Simulation summary

M-phase (P21/c) HfO2 (-111) film with 6 layers of metal ions and vacuum on both sides, with 2 H2O taken up on each face, doped with 1 Si for Hf per 44 Å² cell, dopants in the second cation layer by r²SCAN+rVV10 (remark: not checked against measurements) => average effective coordination number of Si 4.0, mean Si–ligand bond length 1.627 Å, ⟨q_Bader⟩ of Si 3.22 e, change in bond vectors far from the dopant atoms (mean) 0.03 Å